Simulation summary

Crystal & Symmetry & Method & Remark & Formation energy [eV per atom] & lab value \\
\hline
Sc$_2$Ni$_8$AlIn intermetallic & Immm & WC & doubtful: it includes the strain energy of another functional's geometry & -0.35 & - \\
Y$_2$SiSe & P4/mmm & RPA@r²SCAN & - & -1.48 & - \\
CsK2InCl6 & R-3 & BLYP & - & -1.73 & - \\
HfTaV & Imma & PBEsol & - & 0.06 & - \\
W2Ru3Ir3 & Amm2 & r2SCAN & - & -0.29 & - \\
ZrPt$_2$S$_5$Se & P3m1 & r²SCAN+D3(BJ) & - & -0.95 & - \\
ZrSn$_2$SiO$_8$ & Cmm2 & MS0 & doubtful: it includes the strain energy of another functional's geometry & -2.43 & - \\
CsBe$_4$P$_2$As & P4/mmm & PET-MAD-S 1.6 (machine-learned potential) & - & -0.42 & - \\
Bi2Se2IBr & Pm & rVV10 & - & -0.64 & - \\
MgZn2Hg2Te5 & Imm2 & r2SCAN & - & -0.50 & - \\
MgZnGa$_6$ intermetallic & P4/mmm & PBEsol & - & -0.02 & - \\
Ga4AlP4Sb & Imm2 & MACE-MPA-0 (machine-learned potential) & - & -0.37 & - \\
zirconium ruthenium carbide (ZrRuC) & P-62m & PBEsol & - & -0.35 & - \\
cesium niobium fluoride (CsNbF$_3$) & Pm-3m & r2SCAN & - & -2.33 & - \\
InAl$_4$N$_2$As$_3$ & R3m & HSE06 & doubtful: it includes the strain energy of another functional's geometry & -0.32 & - \\
Nb$_3$Ru$_6$InGa$_2$ intermetallic & Immm & optB88-vdW & doubtful: it includes the strain energy of another functional's geometry & -0.36 & - \\
Y$_2$HfNiCu$_2$Al$_3$ & Amm2 & r2SCAN & - & -0.51 & - \\
HgZn$_4$S$_3$Te$_2$ & Imm2 & HSE06 & - & -0.66 & - \\
GeSiC & P-3m1 & MS1 & - & 0.54 & - \\
tantalum(III) nitride & P6$_3$/mmc & MACE-MPA-0 (machine-learned potential) & - & -1.00 & TaN (phase not stated): formation enthalpy = -58.2 kcal/mol (298 K) \\
TiZr$_2$V intermetallic & F-43m & AM05 & - & 0.21 & - \\
Sr$_2$AgAu$_3$Al$_6$ intermetallic & P-6m2 & PET-OMAD-S (machine-learned potential) & - & -0.48 & - \\
tin germanide (SnGe$_2$) & I4$_1$/amd & LDA & doubtful: it includes the strain energy of another functional's geometry & 0.05 & - \\
Zr4AuAg & P4/mmm & PBEsol & - & -0.28 & - \\